DFT results

With r2SCAN+rVV10, we obtain for C₂H₈CdCl₂N₄S₂ (Pmn2₁, orthorhombic) a formation energy of -0.46 eV/atom.
With r2SCAN, we obtain for YbSbO4 (P-1) a formation energy of -2.44 eV/atom.
Calculations on Y2SeI2 (R-3m) with r2SCAN+rVV10 yield a formation energy of -1.75 eV/atom.
Calculations on C₄H₁₃N₃NiO₆V₂ (P-1, triclinic) with r2SCAN+rVV10 yield a formation energy of -0.86 eV/atom.
Calculations on Zr₂Rh₂BiAs (Pm, monoclinic) with r2SCAN yield a formation energy of -0.97 eV/atom.
Calculations on Sc₂Pt₂Al (C2/c, monoclinic) with r2SCAN yield a formation energy of -1.19 eV/atom.
Calculations on KAgSbSe3 (P21/m) with r2SCAN+rVV10 yield a formation energy of -0.51 eV/atom.
With r2SCAN, we obtain for V (Fd-3m, cubic) a formation energy of 0.11 eV/atom.